Simulation summary

Q: What does r²SCAN+rVV10 give for Pt₂BrCl (R3m, #160)?
A: The me* is 0.81 m₀.

Q: What does r²SCAN+rVV10 give for C₈H₉CuF₈N₄Sb (P4/nmm, #129)?
A: The heat of formation is -0.81 eV per atom.